DFT results

GGA-PBE predicts that CuAg4Al [Pm] (remark: doubtful) has an angle β between the conventional lattice vectors a and c of 93.57 deg. GGA-PBEsol gives FeCo5 [Cm, #8] an angle β between the conventional lattice vectors a and c of 117.9 deg.